Calculated properties

| formula | space group | system | lab value | functional | remark | E_vac − E_VBM [eV] |
|---|---|---|---|---|---|---|
| Ga2PAs | P3m1 | (11-20) surface, 7.8 Å film | - | HSE06@PBE | - | 5.7 |
| BN | P6̄m2 | sheet, layer number N = 1 | - | optB86b-vdW | - | 5.9 |
| zinc-blende AlAs (110) surface | - | 8.0 Å thick | AlAs (F-43m): ionisation energy 6 eV | r²SCAN | - | 5.7 |
| Sn2NBr | Pmn21 | sheet, 2 layers | - | PBE0@PBE | - | 5.8 |
| magnesium cadmium zinc oxide (Mg₂CdZn₃O₆) | P31m | (101̄0) face, 5.0 Å thick | - | LDA | - | 5.8 |
| Sb2SeTe2 | Pm | sheet, 2 layers | - | PBE+D3(BJ) | doubtful | 5.0 |
| SnSi₂Ge₃ (010) surface | Imm2 | H-capped slab of thickness 12.1 Å | - | GGA-PBEsol | - | 4.2 |
| strontium chloride (SrCl₂) | - | (010) film, roughly 13 Å in thickness, outermost Cl sites occupied by I | - | revPBE+D3(BJ) | - | 6.6 |
| gallium aluminum arsenide (Ga₂AlAs₃) | Imm2 | (100) face, 8.1 Å thick | - | GGA-PBEsol | - | 5.1 |
| scandium indium oxide (ScInO₃) | R3c | (112̄0) face, 8.1 Å thick | - | GGA-PBEsol | - | 6.6 |
| ThOS (100) surface | P4/nmm | 7.9 Å thick | - | r²SCAN | - | 5.2 |
| TiWO5 | Pmn21 | (100) surface, 9.5 Å film | - | HSE03 | - | 7.4 |
| Ge2STe | Cm | (010) surface, 6.0 Å film | - | HSE06@PBE | - | 5.0 |
| 2H-SiC (101̄0) surface | P6₃mc | H-capped slab of thickness 16.1 Å | - | HSE06@PBE | - | 5.5 |
| cadmium mercury zinc telluride (CdHgZnTe₃) | Imm2 | (100) face, 4.5 Å thick | - | GGA-PBEsol | - | 5.1 |
| scandium aluminum oxide (ScAlO₃) | C2/m | (001) face, 19.2 Å thick | - | LDA | - | 6.5 |